{"compound": "Pd₂Si", "space_group": "P-62m, no. 189", "system": "Cᵢ diffusion", "method": "r2SCAN meta-GGA", "remark": "not checked against measurements; one hop wasn't confirmed by a DFT saddle, so a barrier may be higher", "classical energy barrier to three-dimensional migration (no ZPE) [eV]": 1.46, "zero-point-corrected energy barrier to three-dimensional migration [eV]": 1.46}
{"compound": "Ni2Al3", "space_group": "P-3m1", "system": "He migration by the interstitial mechanism", "method": "PBEsol on rescaled r²SCAN geometries", "remark": "not checked against measurements", "classical energy barrier to three-dimensional migration (no ZPE) [eV]": 3.82, "Em for 3D diffusion (incl. r2SCAN ZPE) [eV]": 3.80}
{"compound": "MoN", "space_group": "Pnma, no. 62", "system": "Oᵢ diffusion, at rest O takes a site of N and pushes that atom out", "method": "r2SCAN meta-GGA", "remark": "not checked against measurements; the lowest interstitial has a host atom off its site, which may take a high barrier to reach; in the undisturbed crystal it would dissolve less, bind to vacancies much more strongly and perhaps move faster; the small cell strains the saddle, raising its energy; one hop wasn't confirmed by a DFT saddle, so a barrier may be higher; a lower path may have been missed; reaching this path from the most stable site may cost more", "classical energy barrier to three-dimensional migration (no ZPE) [eV]": 3.18, "zero-point-corrected energy barrier to three-dimensional migration [eV]": 3.21}
{"compound": "Al₃Nb", "space_group": "I4/mmm, no. 139", "system": "Nᵢ diffusion", "method": "r²SCAN+rVV10 on rescaled r²SCAN geometries", "remark": "not checked against measurements", "classical energy barrier to three-dimensional migration (no ZPE) [eV]": 1.42, "Em for 3D diffusion (incl. r2SCAN ZPE) [eV]": 1.40}